compound; space group; method; v_t (polycrystal) [km/s]; Debye temperature from elastic wave velocities [K]
Rb2KAg3C6; C2/m; MACE-MPA-0 (machine-learned potential); 2.257; 251.9
Fr8Hg2As3P; #6; PET-MAD-S 1.6 (machine-learned potential); 1.026; 94.43
Mg4Sn3GeN8; #1; PET-OMAD-S (machine-learned potential); 3.654; 510.9
V4Cr3Mo2; #8; SevenNet-l3i5 (machine-learned potential); 2.459; 350.6
MgZn3Ga2P2N8; P1; r2SCAN; 4.472; 672.5
Sc4Ti2Zn7; #160; MACE-MPA-0 (machine-learned potential); 2.585; 332.3
Rb3Tl3Cl2Br4; #8; PBEsol; 1.235; 124.7
Co14AgRh; #8; MACE-MPA-0 (machine-learned potential); 2.969; 436.4
Cd2Zn6SeS5Te2; Cm; PET-OMat-S (machine-learned potential); 2.237; 257.0
HfLi4Hg; #12; r2SCAN; 1.325; 167.1
LuScV2O8; #82; PET-OMat-S (machine-learned potential); 2.953; 442.1
LaCoNiAs2; I-4m2; PBEsol; 2.313; 302.3
Ni8Cu2Au; #12; EAM (force field); 2.505; 369.2
CsRbPdH4; #118; BLYP; 1.228; 139.9
Hg8S6TeSe; #8; PET-MAD-S 1.6 (machine-learned potential); 1.288; 143.3
Zn3CdHg4Te8; Cm; Stillinger-Weber (force field); 1.578; 166.8
In3GaP2Sb2; #38; PET-MAD-S 1.6+D3(BJ) (machine-learned potential); 2.220; 242.5
Cd4SeTeS2; #38; PBEsol; 1.695; 187.6
K2MgZrSe3S; #6; PET-MAD-S 1.6 (machine-learned potential); 2.674; 300.6
MgZnGeSiAs4; #82; PBEsol; 2.688; 314.0
Mg3TaTi2Os6; #65; PET-MAD-S 1.6 (machine-learned potential); 2.430; 326.4
CrW5Pt2; #115; SevenNet-0 (machine-learned potential); 1.800; 243.1
VW4Sn; Amm2; PET-MAD-S 1.6 (machine-learned potential); 2.292; 303.6
La2FeGaC; #123; r2SCAN; 2.371; 280.1